Q: What does r2SCAN+rVV10 with HSE06 band edges give for C replacing P (CP) in AgIn$_{3}$P$_{2}$Se$_{2}$ (space group No. 115)?
A: The (0/1-) charge transition level above the VBM is 0.07 eV and the (0/1-) charge transition level below the CBM is 0.88 eV.

Q: What does r2SCAN+rVV10 give for Ag2RhCl6 (space group R-3)?
A: The enthalpy of formation is -0.75 eV atom⁻¹.

Q: What does r2SCAN+rVV10 with HSE06 band edges give for Mg vacancy in MgCd4S5 (space group I-4) (in the growth that favours it most)?
A: The formation energy in the +4 charge state with the Fermi level at the valence band maximum is 1.13 eV, the formation energy in the +2 charge state with the Fermi level at the valence band maximum is 1.18 eV, the formation energy in the 0 charge state with the Fermi level at the valence band maximum is 2.63 eV, the formation energy in the -1 charge state with the Fermi level at the valence band maximum is 3.50 eV and the formation energy in the -2 charge state with the Fermi level at the valence band maximum is 4.90 eV.

Task: estimate the r2SCAN result for the complex formed by Y replacing Ge and the O vacancy (YGe–VO) in α-quartz GeO$_{2}$ (space group No. 152) (remark: a lower state of Y_Ge–v_O(+2) may be missing).
Answer: (2+/1+) charge transition level above the VBM 0.14 eV

Task: estimate the HSE06 result for Ge replacing Sb (GeSb) in half-Heusler TbPtSb (remark: 4f levels left out).
Answer: (0/1-) charge transition level above the VBM 0.01 eV and (0/1-) charge transition level below the CBM 0.80 eV

Q: What does HSE06 give for H in an interstitial position (H$_\text{i}$) in AgAlSeS (space group No. 9)?
A: The (1+/1-) charge transition level above the VBM is 1.71 eV and the (1+/1-) charge transition level below the CBM is 0.98 eV.

Task: estimate the r2SCAN result for the BiSc$_{3}$S$_{6}$ (100) surface (space group No. 11) (S-terminated, with Sc and S beneath, from the bulk band edges).
Answer: electron affinity (EA) 3.95 eV

Task: estimate the r2SCAN result for the Li$_{4}$Ba (10$\bar{1}$1) surface (space group No. 194) (Li-terminated, with Li and 2 Li beneath).
Answer: E$_{vac}$ − E$_{F}$ 2.66 eV